First-principles data

* AlW₄ (space group I4/m): r²SCAN mass density 16.18 g/cm³, mean NN distance 2.686 Å, unit-cell edge length a 7.015 Å, unit-cell edge length c 3.180 Å, mean distance between the aluminum site and the 8 closest atoms 2.778 Å